[rSCAN] tetragonal Mo2B: density of states N(E) averaged over approximately EF ± 0.2 eV = 0.657 states/eV per atom
[optB86b-vdW] tetragonal MgNi4Zn3 (P4/mmm, No. 123), lattice fixed to that of MgPd4Zn3: density of states N(E) averaged over approximately EF ± 0.2 eV = 0.392 states/eV per atom